{"compound": "amorphous Ga-Zn oxide (Ga:Zn = 1:2)", "system": "Zn atom (neighbours O at 1.87, 1.87, 1.99 and 2.38 Å; nearest metal Zn at 2.75 Å; 4.68 Å from the defect) at an O vacancy (charge +1; the missing O was bonded to 1 Ga and 2 Zn; nearest metals Ga at 1.9 Å, Zn at 2.2 Å, Zn at 2.3 Å, Zn at 3.3 Å and Zn at 3.4 Å)", "method": "HSE06 on r2SCAN geometries", "remark": "not checked against measurements; a learned potential made the glass; the isotropic part lacks core polarization; this form is never the stable one in HSE06", "isotropic ⁶⁷Zn hyperfine coupling [MHz]": 27.9, "principal ⁶⁷Zn hyperfine value (smallest in size) [MHz]": 27.0, "principal ⁶⁷Zn hyperfine value (middle in size) [MHz]": 27.3, "principal ⁶⁷Zn hyperfine value (largest in size) [MHz]": 29.3}
{"compound": "amorphous gallium-zinc oxide (1:5 Ga:Zn)", "system": "Zn atom (neighbours O at 1.83, 1.90 and 2.03 Å; H at 1.68 Å; nearest metal Zn at 2.71 Å; 1.68 Å from the defect) at interstitial H (charge 0; as H on metal; nearest metals Zn at 1.7 Å, Zn at 1.8 Å, Zn at 3.0 Å, Zn at 3.1 Å and Zn at 3.3 Å)", "method": "LAK on r2SCAN geometries", "remark": "a learned potential made the glass; the isotropic part lacks core polarization; this form is never the stable one in HSE06", "isotropic ⁶⁷Zn hyperfine coupling [MHz]": -64.0, "principal ⁶⁷Zn hyperfine value (smallest in size) [MHz]": -51.0, "principal ⁶⁷Zn hyperfine value (middle in size) [MHz]": -56.0, "principal ⁶⁷Zn hyperfine value (largest in size) [MHz]": -86.0}
{"compound": "amorphous In-Ga-Zn-O (In:Ga:Zn = 1:3:2)", "system": "Zn atom (neighbours O at 1.93, 1.99, 1.99, 2.12 and 2.45 Å; nearest metal Zn at 2.86 Å; 5.49 Å from the defect) at an O vacancy holding one H (charge 0; as H on metal; the missing O was bonded to 1 In and 3 Ga; nearest metals Ga at 1.7 Å, In at 2.2 Å, Ga at 2.3 Å, Ga at 2.4 Å and Ga at 3.0 Å)", "method": "LAK on r2SCAN geometries", "remark": "not checked against measurements; a learned potential made the glass; the isotropic part lacks core polarization; this form is never the stable one in HSE06", "isotropic ⁶⁷Zn hyperfine coupling [MHz]": 7.3, "principal ⁶⁷Zn hyperfine value (smallest in size) [MHz]": 6.7, "principal ⁶⁷Zn hyperfine value (middle in size) [MHz]": 6.8, "principal ⁶⁷Zn hyperfine value (largest in size) [MHz]": 8.4}
{"compound": "amorphous In-Ga-Zn-O (In:Ga:Zn = 1:3:6)", "system": "Zn atom (neighbours O at 1.95, 1.99, 2.09, 2.13 and 2.43 Å; nearest metal Zn at 2.95 Å; 2.4 Å from the defect) at interstitial H (charge 0; as H on metal; nearest metals Zn at 1.8 Å, Zn at 2.4 Å, Ga at 2.7 Å, Ga at 2.8 Å and In at 3.3 Å)", "method": "LAK on r2SCAN geometries", "remark": "a learned potential made the glass; the structure isn't a minimum in HSE06; the isotropic part lacks core polarization; this form is never the stable one in HSE06", "isotropic ⁶⁷Zn hyperfine coupling [MHz]": -13.0, "principal ⁶⁷Zn hyperfine value (smallest in size) [MHz]": -11.8, "principal ⁶⁷Zn hyperfine value (middle in size) [MHz]": -13.1, "principal ⁶⁷Zn hyperfine value (largest in size) [MHz]": -14.0}
{"compound": "amorphous InGaZnO4 (cooled at 3 K/ps)", "system": "Zn atom (neighbours O at 1.98, 1.99, 2.02 and 2.09 Å; H at 1.77 Å; nearest metal In at 2.97 Å; 1.77 Å from the defect) at interstitial H (charge 0; as H on metal; nearest metals Zn at 1.8 Å, Ga at 2.1 Å, Ga at 2.4 Å, Ga at 2.6 Å and Ga at 3.3 Å)", "method": "LAK on r2SCAN geometries", "remark": "a learned potential made the glass; the structure isn't a minimum in HSE06; the isotropic part lacks core polarization; this form is never the stable one in HSE06", "isotropic ⁶⁷Zn hyperfine coupling [MHz]": -40.4, "principal ⁶⁷Zn hyperfine value (smallest in size) [MHz]": -23.3, "principal ⁶⁷Zn hyperfine value (middle in size) [MHz]": -46.6, "principal ⁶⁷Zn hyperfine value (largest in size) [MHz]": -51.2}
{"compound": "amorphous In-Ga-Zn oxide (In:Ga:Zn = 1:1:4)", "system": "Zn atom (neighbours O at 1.95, 1.97 and 2.01 Å; nearest metal Zn at 3.08 Å; 1.95 Å from the defect) with the most spin in its sphere at an O vacancy (charge +1; the missing O was bonded to 3 Zn; nearest metals Zn at 1.9 Å, Zn at 1.9 Å, Zn at 2.5 Å, Zn at 3.0 Å and Zn at 3.0 Å)", "method": "HSE06 on r2SCAN geometries", "remark": "not checked against measurements; a learned potential made the glass; it may ionize in a larger cell; the isotropic part lacks core polarization; this form is never the stable one in HSE06", "isotropic ⁶⁷Zn hyperfine coupling [MHz]": 287, "principal ⁶⁷Zn hyperfine value (smallest in size) [MHz]": 279, "principal ⁶⁷Zn hyperfine value (middle in size) [MHz]": 280, "principal ⁶⁷Zn hyperfine value (largest in size) [MHz]": 303}
{"compound": "amorphous Ga-Zn oxide (Ga:Zn = 1:1)", "system": "Zn atom (neighbours O at 1.94, 2.02, 2.03 and 2.11 Å; H at 1.89 Å; nearest metal Zn at 2.80 Å; 1.89 Å from the defect) at interstitial H (charge 0; as H on metal; nearest metals Zn at 1.8 Å, Zn at 1.9 Å, Ga at 2.5 Å, Ga at 3.2 Å and Zn at 3.5 Å)", "method": "HSE06 on r2SCAN geometries", "remark": "a learned potential made the glass; the structure isn't a minimum in HSE06; the isotropic part lacks core polarization; this form is never the stable one in HSE06", "isotropic ⁶⁷Zn hyperfine coupling [MHz]": -31.6, "principal ⁶⁷Zn hyperfine value (smallest in size) [MHz]": -22.7, "principal ⁶⁷Zn hyperfine value (middle in size) [MHz]": -32.3, "principal ⁶⁷Zn hyperfine value (largest in size) [MHz]": -39.8}
{"compound": "amorphous In-Ga-Zn-O (In:Ga:Zn = 4:1:1)", "system": "Zn atom (neighbours O at 1.93, 1.98, 2.01 and 2.08 Å; H at 1.70 Å; nearest metal In at 2.92 Å; 1.7 Å from the defect) at interstitial H (charge 0; as H on metal; nearest metals Zn at 1.7 Å, In at 2.5 Å, In at 2.7 Å, Zn at 2.9 Å and In at 3.1 Å)", "method": "HSE06 on r2SCAN geometries", "remark": "a learned potential made the glass; the structure isn't a minimum in HSE06; the isotropic part lacks core polarization; this form is never the stable one in HSE06", "isotropic ⁶⁷Zn hyperfine coupling [MHz]": -51.0, "principal ⁶⁷Zn hyperfine value (smallest in size) [MHz]": -35.6, "principal ⁶⁷Zn hyperfine value (middle in size) [MHz]": -51.3, "principal ⁶⁷Zn hyperfine value (largest in size) [MHz]": -66.0}
{"compound": "amorphous gallium-zinc oxide (2:1 Ga:Zn)", "system": "Zn atom (neighbours O at 1.96, 1.99, 1.99 and 2.06 Å; nearest metal Ga at 2.82 Å; 4.5 Å from the defect) at an O vacancy (charge +1; the missing O was bonded to 1 Ga and 2 Zn; nearest metals Zn at 1.5 Å, Ga at 2.0 Å, Zn at 2.8 Å, Ga at 3.0 Å and Zn at 3.1 Å)", "method": "DFT-r2SCAN", "remark": "not checked against measurements; a learned potential made the glass; the isotropic part lacks core polarization; this form is never the stable one in HSE06", "isotropic ⁶⁷Zn hyperfine coupling [MHz]": 12.7, "principal ⁶⁷Zn hyperfine value (smallest in size) [MHz]": 12.0, "principal ⁶⁷Zn hyperfine value (middle in size) [MHz]": 12.2, "principal ⁶⁷Zn hyperfine value (largest in size) [MHz]": 13.8}
{"compound": "amorphous In-Zn oxide (In:Zn = 1:5)", "system": "Zn atom (neighbours O at 1.97, 2.02, 2.02 and 2.22 Å; H at 1.67 Å; nearest metal Zn at 2.86 Å; 1.67 Å from the defect) at interstitial H (charge 0; as H on metal; nearest metals Zn at 1.7 Å, Zn at 1.7 Å, Zn at 2.6 Å, Zn at 2.8 Å and Zn at 2.9 Å)", "method": "HSE06 on r2SCAN geometries", "remark": "a learned potential made the glass; the isotropic part lacks core polarization; this form is never the stable one in HSE06", "isotropic ⁶⁷Zn hyperfine coupling [MHz]": -42.7, "principal ⁶⁷Zn hyperfine value (smallest in size) [MHz]": -27.1, "principal ⁶⁷Zn hyperfine value (middle in size) [MHz]": -40.3, "principal ⁶⁷Zn hyperfine value (largest in size) [MHz]": -60.7}
{"compound": "amorphous In-Ga-Zn-O (In:Ga:Zn = 1:1:2)", "system": "Zn atom (neighbours O at 1.89, 1.93 and 1.94 Å; nearest metal Zn at 2.92 Å; 1.82 Å from the defect) at an O vacancy (charge +1; the missing O was bonded to 1 In, 1 Ga and 2 Zn; nearest metals Zn at 1.8 Å, In at 2.0 Å, Zn at 2.3 Å, Ga at 2.5 Å and Zn at 3.2 Å)", "method": "HSE06 on r2SCAN geometries", "remark": "not checked against measurements; a learned potential made the glass; it may ionize in a larger cell; the isotropic part lacks core polarization; this form is never the stable one in HSE06", "isotropic ⁶⁷Zn hyperfine coupling [MHz]": 149, "principal ⁶⁷Zn hyperfine value (smallest in size) [MHz]": 142, "principal ⁶⁷Zn hyperfine value (middle in size) [MHz]": 143, "principal ⁶⁷Zn hyperfine value (largest in size) [MHz]": 163}
{"compound": "amorphous In-Ga-Zn-O (In:Ga:Zn = 5:1:3)", "system": "Zn atom (neighbours O at 1.87, 1.94 and 2.02 Å; nearest metal Ga at 2.63 Å; 1.96 Å from the defect) at an O vacancy (charge +1; the missing O was bonded to 2 In, 1 Ga and 1 Zn; nearest metals Ga at 1.8 Å, Zn at 2.0 Å, In at 2.5 Å, In at 3.0 Å and Ga at 3.5 Å)", "method": "LAK on r2SCAN geometries", "remark": "not checked against measurements; a learned potential made the glass; the isotropic part lacks core polarization; this form is never the stable one in HSE06", "isotropic ⁶⁷Zn hyperfine coupling [MHz]": 121, "principal ⁶⁷Zn hyperfine value (smallest in size) [MHz]": 106, "principal ⁶⁷Zn hyperfine value (middle in size) [MHz]": 112, "principal ⁶⁷Zn hyperfine value (largest in size) [MHz]": 145}